{"compound": "InNi4", "space_group": "I4/m, tetragonal", "method": "r2SCAN", "nickel 3d density of states at the Fermi energy per eV per nickel atom": 1.11, "indium 5s density of states at the Fermi energy per eV per indium atom": 0.056, "indium 5p density of states at the Fermi energy per eV per indium atom": 0.23}